{"compound": "MgO", "space_group": "Fm-3m", "system": "vacancy–scandium defect pair (V_Mg–Sc_Mg), charge +1, spin 1, about C2v symmetry, nucleus: Sc with 6 O at 2.04 to 2.18 Å, part of the defect, 4.6 Å from the atom with the most spin", "method": "r2SCAN on HSE06 geometries", "remark": "HSE06, which gave the structure, may spread the hole too far", "site spin magnetisation (Voronoi-cell integration) [electrons]": -0.001}
{"compound": "HfSi2", "space_group": "Cmcm", "system": "unsupported nanowire of diameter 0.47 nm with its axis along [100], made, 4 atoms/cell, cell formula HfSi3", "method": "RPBE on rescaled r2SCAN geometries", "DOS at EF [states/(eV atom)]": 0.483}
{"compound": "alpha-Al2O3", "space_group": "R-3c", "system": "vanadium (V, which isn't a vacancy) on Al's site, charge 0, spin 1, about C3 symmetry, nucleus: Al with 6 O at 1.85 to 1.97 Å, 3.52 Å from the atom with the most spin, mean of 6 alike", "method": "DD-PBE0 on HSE06 geometries", "remark": "the isotropic part lacks core polarization", "²⁷Al isotropic hyperfine coupling constant [MHz]": 2.79, "b(²⁷Al) = (A∥ − A_iso)/2 [MHz]": 0.60}
{"compound": "amorphous Ga-Zn oxide (Ga:Zn = 1:2)", "system": "O atom (bonded to 1 Ga and 3 Zn; 3.68 Å from the defect) at interstitial H (charge -1; as a hydroxyl; nearest metals Zn at 2.3 Å, Zn at 2.4 Å, Zn at 2.6 Å, Zn at 2.7 Å and Ga at 3.0 Å)", "method": "LAK on r2SCAN geometries", "remark": "such values missed their lab check; a learned potential made the glass; metals trap two of the electrons, and in HSE06 such forms are almost never as stable as charge +1; includes a lasting rearrangement of the glass", "¹⁷O quadrupolar coupling constant C_Q [MHz]": -3.05}
{"compound": "HfO2", "space_group": "Pca21", "system": "C on O's site next to Mg on Hf's site, charge -1, at a 3-fold site of O, C1 symmetry", "method": "RPBE at r2SCAN's lattice", "bond length r(C–O) in the defect centre [Å]": 1.433}
{"compound": "Si(111) with a full monolayer of OH in on-top sites", "system": "Zr atom (in Cl3Zr; bonded to 3 Cl, and to 3 O of the surface) of reacted ZrCl4 (split into Cl3Zr (on O) and Cl (with no bond to the surface)), adsorbate coverage of 0.87 per nm²", "method": "HSE06 ΔSCF on r2SCAN+rVV10 geometries", "remark": "not checked against measurements; an idealized termination; other products may be lower; less sure, as electrons probably drifted into a level that the hole pulls down; less sure for a transition metal in a compound", "ΔBE(Zr 3d5/2) vs. gas-phase ZrCl4 (reference Zr bonded to 4 Cl) [eV]": -2.31}
{"compound": "Si0.5Ge0.5(100)-(2×1) with its dimer atoms each bearing one F", "system": "etch step F2(g) → F (on a further Ge) + F (on its neighbour Ge and a further Ge), with the surface's Ge-Ge parted (the first reaction of F2 near the Si-Ge back bond of (*Ge)2SiF2; once the site has reacted with 1 F2), near the site: one Ge atom starts bonded to Si at 2.37, Ge at 2.43, Ge at 2.44, Ge at 2.44 Å, 1.22 nm² cell", "method": "HSE06-D3(BJ)//r2SCAN+rVV10", "remark": "r2SCAN+rVV10 missed its lab check on barriers; another bond may react more easily; one random arrangement of the alloy", "activation energy from the adsorbed state [eV]": 0.08, "relative energy of the transition state, with the separated reactants as zero [eV]": 0.04, "barrier height for the reverse reaction [eV]": 4.32, "overall barrier height, max(Ej − Ei) for state j after state i [eV]": 0.08}
{"compound": "H-terminated Ge(110) (one H per top Ge atom) with 8.8 H per nm² replaced by Br", "system": "reaction H(surface) + 1/2 Br2(g) → Br(surface) + 1/2 H2(g), 1.36 nm² surface cell", "method": "HSE06//r2SCAN+rVV10", "remark": "r2SCAN+rVV10 missed its lab check on metals; a rebuilt layer, which a real surface needn't reach", "cumulative average reaction energy up to this coverage, starting from zero [eV]": -0.90}